Computed values

[r²SCAN] Er₃Ni₆Ga₂ (Im3̄m): real part of the dielectric function at 633 nm = -15, imaginary permittivity ε″ at 633 nm = 29
[r²SCAN] CuMnS₂ (Pmma): ε2 at 0.5 eV excluding the intraband (Drude) term = 15, ε2 at 0.75 eV excluding the intraband (Drude) term = 20, ε2 at 1 eV excluding the intraband (Drude) term = 12, ε2 at 1.25 eV excluding the intraband (Drude) term = 10, ε2 at 1.5 eV excluding the intraband (Drude) term = 10, ε2 at 2 eV excluding the intraband (Drude) term = 5.5
[r²SCAN] Ca₃Zn₂Ge₃ (Cmcm): electronic density of states at the Fermi level N(EF) = 0.080 per eV per atom
[r²SCAN] C15 HfFe₂ (Fd3̄m): real part of the dielectric function at 633 nm = 2.3, imaginary permittivity ε″ at 633 nm = 32